First-principles data

hexagonal GaN, Mn_Ga–Liᵢ complex, charge +1, spin 2, about C1 symmetry, nucleus: Ga with 4 N at 1.88 to 2.00 Å and 1 Li at 2.33 Å, 3.39 Å from the atom with the most spin by DD-PBE0 on HSE06 geometries (remark: the isotropic part lacks core polarization) => Fermi contact term for ⁶⁹Ga 23.1 MHz, axial hyperfine coupling constant b of ⁶⁹Ga (with A∥ = a + 2b) 1.55 MHz